Task: estimate the r2SCAN result for an O atom (bonded to 1 In, 1 Ga and 2 Zn; 3.11 Å from the defect) at interstitial H (charge -1; as a hydroxyl; nearest metals Ga at 2.4 Å, In at 2.6 Å, Ga at 2.7 Å, Ga at 2.9 Å and Zn at 3.1 Å) in a-InGaZnO4 cooled at a rate of 3 × 10¹² K/s (remark: such values missed their lab check; a learned potential made the glass; metals trap two of the electrons, and in HSE06 such forms are almost never as stable as charge +1; the sign means little, as η is near 1).
Answer: quadrupole coupling C_Q of ¹⁷O -2.10 MHz and field-gradient asymmetry η 0.93